First-principles data

Q: What does PET-OMat-S (machine-learned potential) give for Au2Ni3Sn2 (space group Cm) (-0.8% uniaxial strain along [010])?
A: The ΔE vs. the undeformed cell is 0.252 meV atom⁻¹ and the axial stress under uniaxial loading (tensile positive) is -0.602 GPa.

Task: estimate the MACE-MPA-0 (machine-learned potential) result for a 2D sheet of TiNI (uniaxial ε = +4% along the shortest lattice translation).
Answer: ΔE vs. the undeformed cell 10.61 meV atom⁻¹ and 2D uniaxial stress σ (positive in tension) 3.590 N/m

Q: What does DFT (PBEsol) give for hexagonal Na3Sb (space group P63/mmc, No. 194) (+2% [1-100] uniaxial strain)?
A: The ΔE vs. the undeformed cell is 0.859 meV atom⁻¹ and the axial stress under uniaxial loading (tensile positive) is 0.697 GPa.

Task: estimate the DFT (PBE) result for LiLaPbP2 (space group Pmmm, No. 47) (-1.5% (001) biaxial strain) (remark: doubtful).
Answer: ΔE vs. the undeformed cell 4.675 meV atom⁻¹

Task: estimate the CHGNet 0.3.0 (machine-learned potential) result for Ni4In7Sb (space group R3m) (+2.4% biaxial strain in the (0001) plane, other dimensions held).
Answer: ΔE vs. the undeformed cell 11.43 meV atom⁻¹ and average in-plane normal stress (+ tensile, − compressive) 3.482 GPa

Task: estimate the MEAM (force field) result for D019 Ti3Al ([0001]–[1-100] shear strain: +2.4%).
Answer: ΔE vs. the undeformed cell 1.387 meV atom⁻¹ and shearing stress 1.089 GPa

Q: What does DFT (PBE) give for Li2CdSiO4 (space group C2/m) (+2.4% biaxial strain in the (001) plane)?
A: The ΔE vs. the undeformed cell is 6.888 meV atom⁻¹ and the average in-plane normal stress (+ tensile, − compressive) is 4.304 GPa.

Task: estimate the PET-OMAD-S (machine-learned potential) result for NbW2Si6 (space group C222, No. 21) (+1% [100] uniaxial strain).
Answer: ΔE vs. the undeformed cell 1.323 meV atom⁻¹ and axial stress under uniaxial loading (tensile positive) 3.082 GPa

Task: estimate the CHGNet 0.3.0+D3(BJ) (machine-learned potential) result for Rh2O3(II)-type In2O3 (-2.4% [001] uniaxial strain).
Answer: ΔE vs. the undeformed cell 2.945 meV atom⁻¹ and axial stress under uniaxial loading (tensile positive) -3.087 GPa

Q: What does MACE-MPA-0 (machine-learned potential) give for VRuNb2O8 (space group Immm, No. 71) (+1% (001) biaxial strain)?
A: The ΔE vs. the undeformed cell is 3.343 meV atom⁻¹ and the average in-plane normal stress (+ tensile, − compressive) is 4.572 GPa.

Q: What does PET-OMat-S (machine-learned potential) give for RhCo4Ni (space group Cm) (+3% biaxial strain in the (001) plane)?
A: The ΔE vs. the undeformed cell is 16.74 meV atom⁻¹ and the average in-plane normal stress (+ tensile, − compressive) is 7.155 GPa.

Q: What does PBEsol+D3(BJ) give for InTe (space group P63/mmc, No. 194) (-1.2% (0001) biaxial strain)?
A: The ΔE vs. the undeformed cell is 1.971 meV atom⁻¹ and the average in-plane normal stress (+ tensile, − compressive) is -0.871 GPa.

Q: What does PET-OMat-S (machine-learned potential) give for Ta2V3CN4 (space group P3m1, No. 156) (+2.4% (10-10) biaxial strain)?
A: The ΔE vs. the undeformed cell is 25.36 meV atom⁻¹ and the average in-plane normal stress (+ tensile, − compressive) is 16.47 GPa.

Q: What does DFT (PBEsol) give for Si3Sb4 (space group P63/m, No. 176) (ε = +3% along [1-100], all other strain components zero)?
A: The ΔE vs. the undeformed cell is 4.372 meV atom⁻¹ and the axial stress under uniaxial loading (tensile positive) is 1.508 GPa.

Task: estimate the PET-OMAD-S (machine-learned potential) result for ordered Mg0.5Zn0.5O (space group P4/mmm, No. 123) (under biaxial strain of +3% in the (001) plane, other dimensions fixed).
Answer: ΔE vs. the undeformed cell 17.69 meV atom⁻¹ and average in-plane normal stress (+ tensile, − compressive) 9.036 GPa

Q: What does PET-OMat-S (machine-learned potential) give for B2 MnNi (space group Pm-3m) (+2.4% biaxial strain in the (110) plane) (remark: not the ground state)?
A: The ΔE vs. the undeformed cell is 11.33 meV atom⁻¹ and the average in-plane normal stress (+ tensile, − compressive) is 5.869 GPa.

Q: What does PET-OMat-S (machine-learned potential) give for MgCdZn2O4 (space group Amm2, No. 38) (-1.6% [010] uniaxial strain)?
A: The ΔE vs. the undeformed cell is 1.039 meV atom⁻¹ and the axial stress under uniaxial loading (tensile positive) is -1.470 GPa.

Task: estimate the EAM (force field) result for CoPd (space group P-6m2) (-0.75% uniaxial strain along [0001]).
Answer: ΔE vs. the undeformed cell 0.414 meV atom⁻¹ and axial stress under uniaxial loading (tensile positive) -1.343 GPa

Q: What does GFN1-xTB (tight binding) give for In2Ga3AlN6 (space group Cm, No. 8) (+1.2% (100) biaxial strain)?
A: The ΔE vs. the undeformed cell is 1.770 meV atom⁻¹ and the average in-plane normal stress (+ tensile, − compressive) is 1.663 GPa.

Task: estimate the SevenNet-0 (machine-learned potential) result for ScCu2InO4 (space group C2/m, No. 12) (under biaxial strain of +3.6% in the (100) plane, other dimensions fixed).
Answer: ΔE vs. the undeformed cell 25.53 meV atom⁻¹ and average in-plane normal stress (+ tensile, − compressive) 7.696 GPa

Q: What does MACE-MPA-0 (machine-learned potential) give for MnFe2Pt3Ni6 (space group Pmm2, No. 25) (under biaxial strain of +3.6% in the (100) plane, other dimensions fixed)?
A: The ΔE vs. the undeformed cell is 41.39 meV atom⁻¹ and the average in-plane normal stress (+ tensile, − compressive) is 13.25 GPa.

Q: What does rev-vdW-DF2 give for PbSi2C2Sn (space group P3m1, No. 156) (-2.4% [0001] uniaxial strain) (remark: doubtful)?
A: The ΔE vs. the undeformed cell is 3.148 meV atom⁻¹.

Task: estimate the vdW-DF-cx result for SrLaGaO4 (space group I4mm, No. 107) (-0.75% (110) biaxial strain).
Answer: ΔE vs. the undeformed cell 1.430 meV atom⁻¹ and average in-plane normal stress (+ tensile, − compressive) -2.277 GPa

Q: What does DFT (PBE) give for ordered Hf0.4Zr0.6Se2 (space group C2/m, No. 12) (-0.75% [010] uniaxial strain)?
A: The ΔE vs. the undeformed cell is 0.161 meV atom⁻¹ and the axial stress under uniaxial loading (tensile positive) is -0.562 GPa.

Q: What does PET-OMat-S (machine-learned potential) give for WRuIr2O8 (space group Cmmm) (+1% biaxial strain in the (010) plane)?
A: The ΔE vs. the undeformed cell is 4.064 meV atom⁻¹ and the average in-plane normal stress (+ tensile, − compressive) is 5.753 GPa.

Task: estimate the PET-MAD-S 1.6 (machine-learned potential) result for CuCl (space group I41/amd, No. 141) (+1.6% [100] uniaxial strain).
Answer: ΔE vs. the undeformed cell 0.351 meV atom⁻¹ and axial stress under uniaxial loading (tensile positive) 0.329 GPa

Q: What does MACE-MPA-0 (machine-learned potential) give for TaTiN2 (space group P-6, No. 174) (+1.5% (0001) biaxial strain)?
A: The ΔE vs. the undeformed cell is 7.650 meV atom⁻¹ and the average in-plane normal stress (+ tensile, − compressive) is 7.369 GPa.

Task: estimate the PET-OMat-S (machine-learned potential) result for ordered NiGe0.5Si0.5 (space group Pmm2, No. 25) (+0.8% [100] uniaxial strain).
Answer: ΔE vs. the undeformed cell 0.046 meV atom⁻¹ and axial stress under uniaxial loading (tensile positive) 0.154 GPa

Q: What does PET-MAD-S 1.6+D3(BJ) (machine-learned potential) give for CuAlTe2 (space group P3m1) (-0.5% biaxial strain in the (0001) plane)?
A: The ΔE vs. the undeformed cell is 0.446 meV atom⁻¹ and the average in-plane normal stress (+ tensile, − compressive) is -0.546 GPa.

Q: What does PET-OMAD-S (machine-learned potential) give for orthorhombic MgGeN2 (space group Pna21) (-1.5% biaxial strain in the (001) plane)?
A: The ΔE vs. the undeformed cell is 5.520 meV atom⁻¹ and the average in-plane normal stress (+ tensile, − compressive) is -5.122 GPa.

Task: estimate the PET-MAD-S 1.6 (machine-learned potential) result for Ta2NbN3 (space group Imm2) (-1.5% uniaxial strain along [010]).
Answer: ΔE vs. the undeformed cell 5.020 meV atom⁻¹ and axial stress under uniaxial loading (tensile positive) -10.16 GPa

Task: estimate the revPBE+D3(BJ) result for wurtzite InSb (-1% (11-20) biaxial strain).
Answer: ΔE vs. the undeformed cell 1.667 meV atom⁻¹ and average in-plane normal stress (+ tensile, − compressive) -0.782 GPa